| Compound | Symmetry | Case | Functional | Remark | Result |
|---|---|---|---|---|---|
| complex formed between AlH(CH3)2 and CH3 prior to the gas-phase abstraction yielding AlH(CH2)(CH3) and CH4 | - | spin doublet | ωB97X-D3(BJ) | - | length of the C–H bond that is cleaved in the reaction 1.10 angstrom; C-H Mayer bond order (bond broken by the reaction) 0.94; d(C–H) for the bond formed by the reaction 3.41 angstrom; carbon-hydrogen bond order from Mayer analysis for the bond that the reaction forms 0.00 |
| Si-terminated TiSi(210) (lattice constants b < c < a) with adsorbed C2H4 | - | - | detailed balance with unit sticking on rev-vdW-DF2 | this method missed its lab check on binding energies | log10 of the rate constant for desorption in s⁻¹ at 200 °C 8.7; log10 of the rate constant for desorption in s⁻¹ at 300 °C 10.0; log10 of the rate constant for desorption in s⁻¹ at 400 °C 11.0 |
| C_i at the fcc Cu asymmetric Σ75 (3 -4 0)/(2 -11 10) GB (52.2° misorientation) | - | 70 sites prescreened with a machine-learned potential, this one at rank 2 from the most stable, 1.04 solute atoms per square nanometre | RPBE | not checked against measurements | solute energy relative to that at its most favourable site in bulk Cu (negative values indicate a segregation tendency) -0.65 eV |
| bare Ru(0001) slab | - | reaction HfCp(NMe2)3 → Hf(C5H5)(NMe2)2* + NMe2* (HfCp(NMe2)3 = (cyclopentadienyl)tris(dimethylamido)hafnium) at a full inhibitor layer of CF3COOH (bound by CF3COOH → C2O2F3* + ½ H2; 6.3 per nm²), less one molecule per cell,, A = 1.57 nm² per cell | rev-vdW-DF2//r²SCAN+rVV10 | not checked against measurements; an unconfirmed saddle; the inhibitors move aside, over an unknown barrier | transition-state energy relative to the separated reactants 1.37 eV; ΔETS = ETS(with inhibitor) − ETS(without inhibitor), best site on each surface 3.15 eV |
| the reaction CH3NH* → CH3* + NH* on Si-terminated NbSi2(10-12) | - | - | RPBE//rev-vdW-DF2 | the surface itself rearranges | Ea from the adsorbed reactant 2.30 eV |
| ZnGaInO4 | #10 | V_Ga-H_i, ordered cations, spin moment of 0 μB in the 0 charge state and 1 μB in the -1 charge state, with the 0 state in a metastable geometry | HISS | one charge is never the lowest (negative U); a lower electronic state was found; one charge would lose its carrier to a band; the carrier changes its orbital on the way; such barriers missed their lab check, and real ones can be far lower | classical thermal barrier for hole capture from the 1D configuration-coordinate model, starting charge state -1 0.55 eV; Marcus barrier height for hole trapping at the defect with charge -1 0.51 eV |
| amorphous HfO2 with 6.7 OH per nm² | - | tetrakis(dimethylamido)hafnium adsorbed on a full inhibitor layer of bis(dimethylamino)dimethylsilane (bound by SiMe2(NMe2)2 + H* → SiC4H12N* + C2H7N; 1.7 per nm²), less one molecule per cell,, 1.19 nm² cell | ωB97M-V//r²SCAN+rVV10 | not checked against measurements; one patch of a glass that a learned potential made | molecular adsorption energy (negative if bound) -1.49 eV |
| beta-Si3N4 | - | point defect N_Si, M_tot = 0 μ_B at q = -3, M_tot = 1 μ_B at q = -4, metastable state at q = -3 | HISS | a lower electronic state was found; one charge is never the lowest (negative U); the same atoms are lower as another defect; an unsure charge correction; such values missed their lab check | vertical electron photoionization energy of the defect in charge state -4 3.54 eV; vertical transition energy for radiative hole capture, initial charge state -4 3.08 eV |
| diamond cubic Si | - | point defect Cd_Si, lowest-energy configuration for each charge state | DFT-r2SCAN | - | isotropic elastic dipole in charge state -2 with the Fermi level at the VBM (positive for lattice expansion) 5.7 eV |
| bare W(110) slab | - | MoO2Cl2 adsorbed on a full inhibitor layer of (dimethylamino)trimethylsilane (bound by SiMe3(NMe2) → SiC5H14N* + ½ H2; 2.0 per nm²), 1.48 nm² slab cell, gas phase at 10 Pa | transition-state theory on rev-vdW-DF2//r²SCAN+rVV10 | not checked against measurements; with estimated vibrations | log10 of the equilibrium fractional coverage by the intact molecule at 400 °C, ignoring reactions -3.8 |
| Gd-doped wurtzite Al0.67Sc0.33N with Gd on 8.33% of cation sites | - | fully relaxed Al28Sc16Gd4N48 supercell, one special quasi-random structure | DFT-HSE06 | - | basal-plane static dielectric constant at fixed strain 9.98; κ33 (static, fixed strain) 13.73 |
| the aqueous cleavage of the Si-Si bond of Si(SiH3)F2-SiH3 (a cluster model of silicon) by HF2⁻ | - | 3 further explicit waters, etchant at 1 mol/L, an alternative to the lowest path found, associative path | DLPNO-CCSD(T)/CBS//B3LYP-D4 plus ωB97M-V/SMD solvation | this method missed its lab check; the vibrations don't confirm a saddle | largest free energy barrier at 25 °C measured from the reactants or any preceding minimum 70.3 kJ mol⁻¹ |
| OH on Ir(111) with 1.9 preadsorbed MeCp ligands per nm² | - | in-plane cell area 1.61 nm² | RPBE//rev-vdW-DF2 | the same calculation in rev-vdW-DF2 missed its lab check on clean surfaces; the clean surface's cell may differ in width | change in adsorption energy relative to the clean surface (positive = weaker binding) -0.05 eV |
| the gas-phase reaction Si(CH3)2(N(CH3)2)2 + Si(OH)(NH2)3 → Si(CH3)2(N(CH3)2)(OSi(NH2)3) + HN(CH3)2 | - | second reactant: a molecular model of a silanol on nitride; surface modeled: silicon nitride | transition-state theory with Eckart tunneling on r²SCAN-D4//ωB97X-D3(BJ) | not checked against measurements; part of the path wasn't followed, so the barrier may be higher | common logarithm of the high-pressure limiting rate coefficient in cm³ molecule⁻¹ s⁻¹ at 100 °C -25.2; common logarithm of the high-pressure limiting rate coefficient in cm³ molecule⁻¹ s⁻¹ at 200 °C -23.6; common logarithm of the high-pressure limiting rate coefficient in cm³ molecule⁻¹ s⁻¹ at 300 °C -22.5; common logarithm of the high-pressure limiting rate coefficient in cm³ molecule⁻¹ s⁻¹ at 400 °C -21.7 |
| scission of surface-bound C2H5 into surface-bound CH3 and CH2 on the Ni/Si termination of NiSi(111) | - | - | optB88-vdW//rev-vdW-DF2 | the same calculation in rev-vdW-DF2 missed its lab check | Ea from the adsorbed reactant 2.28 eV |
| polar orthorhombic Hf0.5Zr0.5O2 (space group 29) with cation-site Al at 6.25% and compensating O vacancies on 1.56% of the O sublattice | - | unstressed, one Hf15Zr15Al2O63 SQS, uniform polarization inversion, polar → tetragonal → reversed polar | DFT-r2SCAN | the same calculation in r2SCAN+rVV10 missed its lab check; the tetragonal structure is distorted; real films switch at far lower fields | ideal coercive field from the steepest point of the switching energy profile, forward 9.1 MV/cm; intrinsic Ec from the steepest slope of the path (backward) 5.1 MV/cm |